[AM05] BaO6SrZr2 [Amm2], uniaxially strained by -2.4% along [001]: conduction-band effective mass = 0.47 m_0
[LDA] YSc2Al2N5 [R3m], at 1.5 GPa (remark: doubtful: the gap is so narrow that the bands may be inverted): conduction-band effective mass = 0.31 m_0
[revPBE] GeO4Si [I-4]: conduction-band effective mass = 0.59 m_0
[LDA] O6Pb2SnTi [R3m], uniaxially strained by +0.8% along [0001]: conduction-band effective mass = 0.96 m_0
[LDA] O6SnSr2Zr [I4/m]: conduction-band effective mass = 0.51 m_0
[PBEsol] Al2BInN4 [Pm]: conduction-band effective mass = 0.27 m_0
[PBEsol+D3] Mg2O3Zn [P-3m1], (11-20) in-plane biaxial strain of +1%: conduction-band effective mass = 0.30 m_0
[LDA] AsB6N5 [R32]: conduction-band effective mass = 0.67 m_0
[rVV10] Ge2Sc2Te5 [P-3m1]: conduction-band effective mass = 0.52 m_0
[PBE] rhombohedral Al4C3 [R-3m], +4.5% equibiaxial strain in (0001), other strain components zero: conduction-band effective mass = 0.30 m_0
[PBE] Ba3GaO7P [P6_3mc]: conduction-band effective mass = 0.50 m_0
[RPBE] cubic AlAs, (110) in-plane biaxial strain of +0.8% (remark: doubtful): conduction-band effective mass = 0.10 m_0; vs lab value: unstrained AlAs (zincblende, F-43m): electron mass = 0.35 m_e (300 K)
[AM05] HfO8Zr3 [P-4m2], (001) in-plane biaxial strain of -3%: conduction-band effective mass = 0.92 m_0
[PBEsol] GaInO6Sc2 [R-3], R-3 atomic arrangement with 100% mixed pairs: conduction-band effective mass = 0.48 m_0
[PBE] O5Pb2W [Pnma]: conduction-band effective mass = 0.80 m_0
[PBE] MgO5Zn4 [R3m], +4.5% equibiaxial strain in (0001), other strain components zero: conduction-band effective mass = 0.15 m_0
[PBEsol] GaAl2B3N6 [P3m1], +1.5% shear strain between [11-20] and [1-100]: conduction-band effective mass = 0.59 m_0
[PBEsol] O8SiSn3 [Pmmm]: conduction-band effective mass = 0.21 m_0
[rSCAN] HfTiO4 [I-4m2], +2.25% shear strain between [110] and [001] (remark: doubtful: the cells may differ in a second way, such as a distortion that only some of them made, so their differences needn't come from the stated change): conduction-band effective mass = 1.05 m_0
[PBE] GeSi [Cm], uniaxially strained by +0.8% along [010] (remark: doubtful): conduction-band effective mass = 0.28 m_0
[PBEsol+U] HfO8Si3 [C2]: conduction-band effective mass = 0.70 m_0
[PBEsol] GaIn2N8Sc5 [Cm], uniaxially strained by -0.75% along [100] (remark: doubtful: differences from other cells or methods may come from unequal k-meshes, smearings or other settings): conduction-band effective mass = 0.42 m_0
[LAK] LuYAl2O6 [R32]: conduction-band effective mass = 1.17 m_0
[revPBE] BiBr6Cs2Tl [Fm-3m]: conduction-band effective mass = 0.25 m_0
[GFN1-xTB (tight binding)] GeSi4 [R3m], uniaxially strained by +2% along [0001]: conduction-band effective mass = 0.36 m_0
[r2SCAN] HfO5W [I4mm]: conduction-band effective mass = 0.48 m_0
[PBE] Mo2O11TaV [R3m]: conduction-band effective mass = 0.80 m_0
[GLLB-SC] GaInSSe [P3m1]: conduction-band effective mass = 0.15 m_0
[r2SCAN+rVV10] h-BN [P6_3/mmc], at 1.5 GPa: conduction-band effective mass = 0.49 m_0
[r2SCAN] WV2MoO10 [P-4]: conduction-band effective mass = 1.37 m_0
[PBEsol] C2SiZr [R3m]: conduction-band effective mass = 0.49 m_0
[LAK] GeO8Ti3 [P2], using the Sn3GeO8 cell parameters: conduction-band effective mass = 1.44 m_0